* bare Co(0001) surface, surface Co atom (bonded to 9 Co, and to W of the adsorbate; 0.1 Å below the adsorbate-free surface's top heavy atom) beside intact adsorbed WCl5, coverage 1.19 per nm²: PBEsol ΔSCF on r2SCAN+rVV10 geometries (remark: its lab check passed, but had no case like this; about the mean of a spin-split line) E_B(Co 2p3/2) − E_B(substrate Co 2p3/2) 0.00 eV